Simulation summary

crystal	functional	remark	ideal work of separation [J/m2]
Fm-3m TiN(100)/Fm-3m Rb2Se(111) stack	r2SCAN+rVV10	this method failed a lab check: work of separation	0.266